Computed values

| compound | case | method | remark | Fermi level above the amorphous In$_{3}$GaZn$_{2}$O$_{8}$ VBM at which charge states +5 and +4 have equal formation energy [eV] |
|---|---|---|---|---|
| N_O-H complex near the a-Al$_{2}$O$_{3}$/a-In$_{3}$GaZn$_{2}$O$_{8}$ interface | 0.1 angstroms inside the In$_{3}$GaZn$_{2}$O$_{8}$ (amorphous) from interface 1 | HISS | one site in one model; a metastable level in HSE06; the glass itself may hold the carrier; the passivant doesn't stay bonded at the defect; includes a wider rearrangement of the stack; its depth differs with its charge; the same calculation in HSE06 missed its lab check | 2.37 |